Computed values

With DD-RSH-CAM, we obtain for a phosphorus substitutional on silicon in α-quartz SiO$_2$ a nearest-neighbor P-O distance (charge state +1) of 1.50 Å, a P displacement from the ideal lattice site, charge state +1 of 0.04 Å, a nearest-neighbor P-O distance (charge state -1) of 1.57 Å and a P displacement from the ideal lattice site, charge state -1 of 0.21 Å.